Q: What does r2SCAN give for Mg4Se3S [Pm-3m, No. 221]?
A: The rms atomic displacement of magnesium per Cartesian direction at 0 K is 0.063 angstrom, the rms atomic displacement of selenium per Cartesian direction at 0 K is 0.042 angstrom and the rms atomic displacement of sulfur per Cartesian direction at 0 K is 0.054 angstrom.